Simulation summary

Crystal & Symmetry & System & Functional & Remark & Result \\
\hline
HfSiO$_{4}$ (hafnium silicate) & I4$_{1}$/amd, no. 141 & $\mathrm{Zn_{Si}}$ & DD-RSH-CAM & this charge state isn't settled & shortest Zn–O separation, defect charge 0 1.81 Å; Δr(Zn) from the lattice site, q = 0 0.08 Å; shortest Zn–O separation, defect charge -1 1.81 Å; Δr(Zn) from the lattice site, q = -1 0.24 Å; shortest Zn–O separation, defect charge -2 1.86 Å; Δr(Zn) from the lattice site, q = -2 0.00 Å \\
α-quartz silica & - & $\mathrm{Zn_{Si}}$ & HSE06 hybrid DFT & this charge state isn't settled & shortest Zn–O separation, defect charge +4 1.98 Å; Δr(Zn) from the lattice site, q = +4 2.40 Å; shortest Zn–O separation, defect charge +2 1.83 Å; Δr(Zn) from the lattice site, q = +2 1.99 Å; shortest Zn–O separation, defect charge +1 1.75 Å; Δr(Zn) from the lattice site, q = +1 0.66 Å \\